Calculated properties

r2SCAN meta-GGA run on amorphous InGaZnO4, O atom (bonded to 1 In, 1 Ga and 1 Zn; to 2 In, 1 Ga and 1 Zn without the defect; 3.44 Å from the defect) at interstitial H (charge -1; as a hydroxyl; nearest metals Zn at 2.6 Å, Ga at 2.7 Å, In at 2.7 Å, Zn at 2.8 Å and Ga at 2.8 Å) (remark: such values missed their lab check; a learned potential made the glass; metals trap two of the electrons, and in HSE06 such forms are almost never as stable as charge +1) finished: ¹⁷O quadrupole coupling constant (C_Q) = 4.41 MHz, asymmetry ηQ of the quadrupole coupling tensor = 0.30